Simulation summary

r²SCAN predicts that an isolated sheet of Sn$_2$SbPCl$_2$ (remark: doubtful) has an EA of 4.29 eV.
PBE predicts that Pd$_2$In$_3$ [P-3m1, no. 164] (remark: doubtful: the average over energy may be far from the value at the Fermi level itself, and can even change the other way) has a DOS within ~0.2 eV of E$_F$ of 0.310 states/eV per atom.
PBE+D3(BJ) predicts that Tl2Ga2SSe3 [P3m1] has a volume of 26.6 Å3/atom.
LDA gives Au$_3$CuSn$_4$ [P2/m, no. 10] (-1% strain applied along the [001] axis) a calculated band gap of 0.00 eV.
SCAN gives NbRu [Cmmm] (remark: doubtful: it includes the strain energy of another functional's geometry) an energy relative to the P4/mmm phase of 155.6 meV atom⁻¹.
PET-OMat-S (machine-learned potential) gives Mn$_{15}$Co [Pm-3m, no. 221] a min. optical phonon freq. at Γ (imag. as negative) of -58.42 cm^-1.
PBE predicts that GeTiO$_4$ [Cmmm, no. 65] (remark: doubtful) has a static relative permittivity of 149.2.
PBE0@PBE gives PbSnSSe [Amm2, no. 38] (pressurized to 2 GPa) a calculated band gap of 1.55 eV.